First-principles data

r²SCAN gives the (101) surface of CoBe3 [I4/mmm] an E$_{surf}$ of 2.66 J m⁻². r²SCAN predicts that the (11-1) surface of K3BN2 [P21/c] has an E$_{surf}$ of 0.39 J m⁻². r²SCAN gives the (02$\bar{2}$1) surface of Ba$_4$IrO$_6$ [R$\bar{3}$c] an E$_{surf}$ of 0.75 J m⁻². r²SCAN gives the (103) surface of MgZn$_3$Se$_4$ [I$\bar{4}$2m] an E$_{surf}$ of 0.57 J m⁻². r²SCAN predicts that the (001) surface of Pb$_2$HgO$_2$(SO$_4$) [P$\bar{1}$] has an E$_{surf}$ of 0.22 J m⁻². r²SCAN predicts that the (10$\bar{1}$2) surface of Zr$_3$C$_2$N [P$\bar{3}$m1] has an E$_{surf}$ of 1.64 J m⁻². r²SCAN+rVV10 gives the (11$\bar{2}$0) surface of ZnIn$_4$P$_4$S [R3m] an E$_{surf}$ of 0.78 J m⁻². r²SCAN gives the (112) surface of SrPtIn$_4$ [Cmcm] an E$_{surf}$ of 0.73 J m⁻². r²SCAN gives the (010) surface of Y$_2$Cu$_2$Ag [Cmmm] an E$_{surf}$ of 1.07 J m⁻². r²SCAN gives the (111) surface of Zr$_3$SnO$_8$ [P2] an E$_{surf}$ of 1.37 J m⁻². r²SCAN predicts that the (310) surface of Zr$_2$MoSi$_2$ [P4/mbm] has an E$_{surf}$ of 2.39 J m⁻². r²SCAN predicts that the (100) surface of L10 CuAu has an E$_{surf}$ of 1.29 J m⁻². r²SCAN predicts that the (01$\bar{1}$2) surface of silicon oxide phosphate (Si$_5$O(PO$_4$)$_6$) [R$\bar{3}$] has an E$_{surf}$ of 1.45 J m⁻². r²SCAN gives the (130) surface of Ti2ZnN [Cmcm] an E$_{surf}$ of 2.04 J m⁻². r²SCAN gives the (210) surface of zinc-blende InP [F-43m] an E$_{surf}$ of 0.93 J m⁻². As measured, InP (F-43m) has a surface energy of 0.86 J/m² (single crystal, (110) face, indentation bend fracture). r²SCAN predicts that the (130) surface of YGe2 [Cmcm] has an E$_{surf}$ of 0.92 J m⁻².